First-principles data

With optB88-vdW//rev-vdW-DF2, we obtain for atomic H coadsorbed with 3.8 preadsorbed CO per nm² on Ru(0001) (supercell area of 1.59 nm²) (remark: the same calculation in rev-vdW-DF2 missed its lab check on clean surfaces) a formation energy relative to H2(g) of -0.50 eV.
Calculations on MoF adsorbed on Mo(110) with an N precoverage of 8.0 nm⁻² (supercell area of 1.12 nm²) with optB88-vdW//rev-vdW-DF2 (remark: the same calculation in rev-vdW-DF2 missed its lab check on clean surfaces) yield a formation energy E_f with respect to solid molybdenum and gaseous HF and H2 of -1.11 eV and a ΔE_ads relative to the clean surface (positive = weaker adsorption) of -0.62 eV.
Calculations on substitutional N at the O site in amorphous InGaZnO4 quenched at 270 K/ps (O site with initial bond lengths O–Zn 2.00 and 2.00 Å, O–In 2.09 Å, O–Ga 2.26 Å, Fermi level at the CBM, chemical potentials from ½N2 and ½O2) with HSE06 (remark: a learned potential made the glass; not checked against measurements, and a related check on crystals missed; one site in one model; includes a lasting rearrangement of the glass) yield an E_f (q = +1) of 4.72 eV.
With r²SCAN+rVV10//rev-vdW-DF2, we obtain for CCC adsorbed on Rh(111) (remark: the same calculation in rev-vdW-DF2 missed its lab check; the slab's lower magnetic state isn't used) a formation energy referenced to gas-phase CH4 and H2 of 5.47 eV.